{"formula": "ZrNiCuAl", "sg": "F-43m", "case": "gallium substituting for aluminum (Ga_Al), site fraction 1/8", "xc": "DFT (r2SCAN)", "substitution energy [eV]": 0.2}
{"formula": "SrAg2S2(0001) surface", "sg": "P-3m1", "case": "6.9 Å thick", "xc": "DFT (LDA)", "calculated band gap [eV]": 0.7}
{"formula": "ZrTi2GeO8(010) surface", "sg": "Cmm2", "case": "9.9 Å thick", "xc": "BEEF-vdW", "electron affinity [eV]": 6.1}
{"formula": "CoNi3Al3(010) surface", "sg": "Imm2", "case": "8.8 Å thick", "xc": "DFT-PBEsol", "surface energy [J/m²]": 2.2}
{"formula": "Si2C(100) surface", "sg": "I-4m2", "case": "4.9 Å thick", "xc": "MS0", "remark": "doubtful: it includes the strain energy of another functional's geometry", "surface energy [J/m²]": 2.0}
{"formula": "Hf3TiS2Se6", "sg": "P3m1", "case": "antimony substituting for selenium (Sb_Se) (site 4 of 6), site fraction 1/18", "xc": "r2SCAN+D3(BJ)-ATM+SOC", "remark": "doubtful: it includes the strain energy of another functional's geometry", "substitution energy [eV]": 2.9}
{"formula": "Ba3Au4Cu2", "sg": "C2/m", "case": "(010) surface, 9.2 Å film", "xc": "DFT (r2SCAN)", "work function [eV]": 2.8}
{"formula": "TiGeO4(100) surface", "sg": "C2/m", "case": "4.7 Å thick", "xc": "r2SCAN+D3(BJ)", "surface energy [J/m²]": 1.5}
{"formula": "Ir10CoNi", "sg": "Cm", "xc": "DFT (r2SCAN)", "net magnetic moment [μB per atom]": 0.3}
{"formula": "Sc4AsP2Se", "sg": "P4/mmm", "xc": "MS1", "formation energy [eV per atom]": -1.6}
{"formula": "Y2AgSn", "sg": "P4/mmm", "case": "lithium substituting for silver (Li_Ag), site fraction 1/8", "xc": "r2SCAN+rVV10", "density of states within about 0.4 eV of the Fermi level [states/eV per atom]": 0.702}
{"formula": "Ti4CoCu3", "sg": "I4mm", "case": "(100) surface, 4.3 Å film", "xc": "DFT (r2SCAN)", "surface energy [J/m²]": 1.8}